First-principles data

| Formula | Symmetry | Method | Electronic contribution to the dielectric constant from r2SCAN |
|---|---|---|---|
| Ca2BN2H | Pnma | r2SCAN | 3.83 |